Computed values

chalcopyrite BeGeP$_2$, temperature: 300, mass of: Be, mass: 27.0 | Boltzmann equation in r2SCAN, with Be's mass set to 27 | off-diagonal share of the phonon thermal conductivity at room temperature from r2SCAN Boltzmann transport with one atomic species assigned a different mass 1.00 % | four-phonon contribution to the total scattering rate of heat-carrying phonons at room temperature with one element's mass modified (BTE, r2SCAN) 5.0 % | phonon mean free path at 50% cumulative lattice thermal conductivity at room temperature (BTE, r2SCAN, one element's mass changed) 320.8 nm | r2SCAN phonon thermal conductivity in the a direction at room temperature from Boltzmann transport theory with one element's mass artificially altered 48.27 W m-1 K-1 | b-axis lattice thermal conductivity at room temperature (BTE, r2SCAN) with the atomic mass of one element changed 48.27 W m-1 K-1 | c-axis lattice thermal conductivity at room temperature from the Boltzmann transport equation in r2SCAN with the atomic mass of one element altered 52.19 W m-1 K-1
tetragonal Ga$_2$AlSb$_3$ (I$\bar{4}$m2), temperature: 300, mass of: Ga, mass: 114.8 | Boltzmann equation in r2SCAN+rVV10, with Ga's mass set to 114.8 | off-diagonal share of the phonon thermal conductivity at room temperature from r2SCAN Boltzmann transport with one atomic species assigned a different mass 0.53 % | four-phonon contribution to the total scattering rate of heat-carrying phonons at room temperature with one element's mass modified (BTE, r2SCAN) 12.5 % | phonon mean free path at 50% cumulative lattice thermal conductivity at room temperature (BTE, r2SCAN, one element's mass changed) 336.7 nm | r2SCAN phonon thermal conductivity in the a direction at room temperature from Boltzmann transport theory with one element's mass artificially altered 21.43 W m-1 K-1 | b-axis lattice thermal conductivity at room temperature (BTE, r2SCAN) with the atomic mass of one element changed 21.43 W m-1 K-1 | c-axis lattice thermal conductivity at room temperature from the Boltzmann transport equation in r2SCAN with the atomic mass of one element altered 13.56 W m-1 K-1
tetragonal ordered ZnSn$_{0.5}$Ge$_{0.5}$P$_2$ (I$\bar{4}$), temperature: 300, mass of: Ge, mass: 28.1 | Boltzmann equation in r2SCAN, with Ge's mass set to 28.1 | off-diagonal share of the phonon thermal conductivity at room temperature from r2SCAN Boltzmann transport with one atomic species assigned a different mass 0.28 % | four-phonon contribution to the total scattering rate of heat-carrying phonons at room temperature with one element's mass modified (BTE, r2SCAN) 8.5 % | phonon mean free path at 50% cumulative lattice thermal conductivity at room temperature (BTE, r2SCAN, one element's mass changed) 609.9 nm | r2SCAN phonon thermal conductivity in the a direction at room temperature from Boltzmann transport theory with one element's mass artificially altered 31.68 W m-1 K-1 | b-axis lattice thermal conductivity at room temperature (BTE, r2SCAN) with the atomic mass of one element changed 31.68 W m-1 K-1 | c-axis lattice thermal conductivity at room temperature from the Boltzmann transport equation in r2SCAN with the atomic mass of one element altered 29.16 W m-1 K-1
monoclinic OsAs$_4$ (C2/m), temperature: 300, mass of: Os, mass: 55.8 | Boltzmann equation in r2SCAN, with Os's mass set to 55.8 | off-diagonal share of the phonon thermal conductivity at room temperature from r2SCAN Boltzmann transport with one atomic species assigned a different mass 0.17 % | four-phonon contribution to the total scattering rate of heat-carrying phonons at room temperature with one element's mass modified (BTE, r2SCAN) 3.9 % | phonon mean free path at 50% cumulative lattice thermal conductivity at room temperature (BTE, r2SCAN, one element's mass changed) 100.5 nm | r2SCAN phonon thermal conductivity in the a direction at room temperature from Boltzmann transport theory with one element's mass artificially altered 31.69 W m-1 K-1 | b-axis lattice thermal conductivity at room temperature (BTE, r2SCAN) with the atomic mass of one element changed 32.78 W m-1 K-1 | c-axis lattice thermal conductivity at room temperature from the Boltzmann transport equation in r2SCAN with the atomic mass of one element altered 23.16 W m-1 K-1
tetragonal Al$_2$WO$_6$ (P4$_2$/mnm), temperature: 300, mass of: W, mass: 96.0 | Boltzmann equation in r2SCAN, with W's mass set to 96 | off-diagonal share of the phonon thermal conductivity at room temperature from r2SCAN Boltzmann transport with one atomic species assigned a different mass 3.79 % | four-phonon contribution to the total scattering rate of heat-carrying phonons at room temperature with one element's mass modified (BTE, r2SCAN) 3.5 % | phonon mean free path at 50% cumulative lattice thermal conductivity at room temperature (BTE, r2SCAN, one element's mass changed) 41.8 nm | r2SCAN phonon thermal conductivity in the a direction at room temperature from Boltzmann transport theory with one element's mass artificially altered 16.74 W m-1 K-1 | b-axis lattice thermal conductivity at room temperature (BTE, r2SCAN) with the atomic mass of one element changed 16.74 W m-1 K-1 | c-axis lattice thermal conductivity at room temperature from the Boltzmann transport equation in r2SCAN with the atomic mass of one element altered 14.60 W m-1 K-1
rhombohedral ordered Mg$_{0.5}$Zn$_{0.5}$Te$_{0.5}$Se$_{0.5}$ (R3m), temperature: 300, mass of: Zn, mass: 112.4 | Boltzmann equation in r2SCAN+rVV10, with Zn's mass set to 112.4 | off-diagonal share of the phonon thermal conductivity at room temperature from r2SCAN Boltzmann transport with one atomic species assigned a different mass 0.58 % | four-phonon contribution to the total scattering rate of heat-carrying phonons at room temperature with one element's mass modified (BTE, r2SCAN) 16.5 % | phonon mean free path at 50% cumulative lattice thermal conductivity at room temperature (BTE, r2SCAN, one element's mass changed) 88.2 nm | r2SCAN phonon thermal conductivity in the a direction at room temperature from Boltzmann transport theory with one element's mass artificially altered 12.13 W m-1 K-1 | b-axis lattice thermal conductivity at room temperature (BTE, r2SCAN) with the atomic mass of one element changed 12.13 W m-1 K-1 | c-axis lattice thermal conductivity at room temperature from the Boltzmann transport equation in r2SCAN with the atomic mass of one element altered 9.12 W m-1 K-1
hexagonal YInO$_3$ (P6$_3$cm), temperature: 300, mass of: In, mass: 45.0 | Boltzmann equation in r2SCAN, with In's mass set to 45 | off-diagonal share of the phonon thermal conductivity at room temperature from r2SCAN Boltzmann transport with one atomic species assigned a different mass 5.30 % | four-phonon contribution to the total scattering rate of heat-carrying phonons at room temperature with one element's mass modified (BTE, r2SCAN) 2.9 % | phonon mean free path at 50% cumulative lattice thermal conductivity at room temperature (BTE, r2SCAN, one element's mass changed) 82.8 nm | r2SCAN phonon thermal conductivity in the a direction at room temperature from Boltzmann transport theory with one element's mass artificially altered 11.57 W m-1 K-1 | b-axis lattice thermal conductivity at room temperature (BTE, r2SCAN) with the atomic mass of one element changed 11.57 W m-1 K-1 | c-axis lattice thermal conductivity at room temperature from the Boltzmann transport equation in r2SCAN with the atomic mass of one element altered 12.20 W m-1 K-1
monoclinic Ca$_2$Pd$_3$O$_8$ (C2/m), temperature: 300, mass of: Pd, mass: 72.6 | Boltzmann equation in r2SCAN+rVV10, with Pd's mass set to 72.6 | off-diagonal share of the phonon thermal conductivity at room temperature from r2SCAN Boltzmann transport with one atomic species assigned a different mass 1.34 % | four-phonon contribution to the total scattering rate of heat-carrying phonons at room temperature with one element's mass modified (BTE, r2SCAN) 3.4 % | phonon mean free path at 50% cumulative lattice thermal conductivity at room temperature (BTE, r2SCAN, one element's mass changed) 67.5 nm | r2SCAN phonon thermal conductivity in the a direction at room temperature from Boltzmann transport theory with one element's mass artificially altered 12.86 W m-1 K-1 | b-axis lattice thermal conductivity at room temperature (BTE, r2SCAN) with the atomic mass of one element changed 21.17 W m-1 K-1 | c-axis lattice thermal conductivity at room temperature from the Boltzmann transport equation in r2SCAN with the atomic mass of one element altered 20.95 W m-1 K-1
tetragonal ordered MgSn$_{0.5}$Ge$_{0.5}$N$_2$ (I$\bar{4}$2m), temperature: 300, mass of: Ge, mass: 28.1 | Boltzmann equation in r2SCAN, with Ge's mass set to 28.1 | off-diagonal share of the phonon thermal conductivity at room temperature from r2SCAN Boltzmann transport with one atomic species assigned a different mass 0.27 % | four-phonon contribution to the total scattering rate of heat-carrying phonons at room temperature with one element's mass modified (BTE, r2SCAN) 1.8 % | phonon mean free path at 50% cumulative lattice thermal conductivity at room temperature (BTE, r2SCAN, one element's mass changed) 242.8 nm | r2SCAN phonon thermal conductivity in the a direction at room temperature from Boltzmann transport theory with one element's mass artificially altered 56.71 W m-1 K-1 | b-axis lattice thermal conductivity at room temperature (BTE, r2SCAN) with the atomic mass of one element changed 56.71 W m-1 K-1 | c-axis lattice thermal conductivity at room temperature from the Boltzmann transport equation in r2SCAN with the atomic mass of one element altered 45.77 W m-1 K-1
monticellite (CaMgSiO4) (Pnma), temperature: 300, mass of: Si, mass: 72.6 | Boltzmann equation in r2SCAN, with Si's mass set to 72.6 | off-diagonal share of the phonon thermal conductivity at room temperature from r2SCAN Boltzmann transport with one atomic species assigned a different mass 6.08 % | four-phonon contribution to the total scattering rate of heat-carrying phonons at room temperature with one element's mass modified (BTE, r2SCAN) 3.8 % | phonon mean free path at 50% cumulative lattice thermal conductivity at room temperature (BTE, r2SCAN, one element's mass changed) 35.5 nm | r2SCAN phonon thermal conductivity in the a direction at room temperature from Boltzmann transport theory with one element's mass artificially altered 4.82 W m-1 K-1 | b-axis lattice thermal conductivity at room temperature (BTE, r2SCAN) with the atomic mass of one element changed 6.92 W m-1 K-1 | c-axis lattice thermal conductivity at room temperature from the Boltzmann transport equation in r2SCAN with the atomic mass of one element altered 7.05 W m-1 K-1
trigonal MgZrN$_2$ (P3m1), temperature: 300, mass of: Mg, mass: 65.4 | Boltzmann equation in r2SCAN, with Mg's mass set to 65.4 | off-diagonal share of the phonon thermal conductivity at room temperature from r2SCAN Boltzmann transport with one atomic species assigned a different mass 1.08 % | four-phonon contribution to the total scattering rate of heat-carrying phonons at room temperature with one element's mass modified (BTE, r2SCAN) 5.3 % | phonon mean free path at 50% cumulative lattice thermal conductivity at room temperature (BTE, r2SCAN, one element's mass changed) 45.6 nm | r2SCAN phonon thermal conductivity in the a direction at room temperature from Boltzmann transport theory with one element's mass artificially altered 18.71 W m-1 K-1 | b-axis lattice thermal conductivity at room temperature (BTE, r2SCAN) with the atomic mass of one element changed 18.71 W m-1 K-1 | c-axis lattice thermal conductivity at room temperature from the Boltzmann transport equation in r2SCAN with the atomic mass of one element altered 15.04 W m-1 K-1
Ca2OS (Pmmn), temperature: 300, mass of: Ca, mass: 24.3 | Boltzmann equation in r2SCAN, with Ca's mass set to 24.3 | off-diagonal share of the phonon thermal conductivity at room temperature from r2SCAN Boltzmann transport with one atomic species assigned a different mass 3.68 % | four-phonon contribution to the total scattering rate of heat-carrying phonons at room temperature with one element's mass modified (BTE, r2SCAN) 15.6 % | phonon mean free path at 50% cumulative lattice thermal conductivity at room temperature (BTE, r2SCAN, one element's mass changed) 12.4 nm | r2SCAN phonon thermal conductivity in the a direction at room temperature from Boltzmann transport theory with one element's mass artificially altered 8.95 W m-1 K-1 | b-axis lattice thermal conductivity at room temperature (BTE, r2SCAN) with the atomic mass of one element changed 11.72 W m-1 K-1 | c-axis lattice thermal conductivity at room temperature from the Boltzmann transport equation in r2SCAN with the atomic mass of one element altered 5.99 W m-1 K-1